We ran r²SCAN on SrCaZn2Sn2 [P3m1] (remark: doubtful: it relaxed to a cell whose proportions differ from the given one's by over 8%) and found that its density of states within about 0.2 eV of the Fermi level is 0.175 states/eV per atom.
When HfTiNi2W2 intermetallic [#44] is calculated with TASK, the density of states within about 0.2 eV of the Fermi level is 1.084 states/eV per atom.